{"formula": "dried non-crystalline SiO2 with strained, surface-exposed Si and free OH at an areal density of 1.4 nm⁻²", "case": "O atom (in C8H11O2Si; bonded to C and Si; one of 2 alike) of reacted SiPh(OMe)3 (split into C8H11O2Si (on O) and CH3O (on Si)), 0.69 nm⁻² coverage", "xc": "r2SCAN on r2SCAN+rVV10 geometries", "remark": "one small patch, and a learned potential made the glass; the surface is metastable, as it has a lower form; other products may be lower", "Bader charge of O (ground state) [e]": -1.39, "Bader charge of O (with the core hole, counting its charge) [e]": -0.78, "adsorbate's gain of Bader electrons with the core hole (which overstates the charge transfer)": 0.08, "range of the initial-state O 1s shifts over the like atoms (highest less lowest) [eV]": 0.09}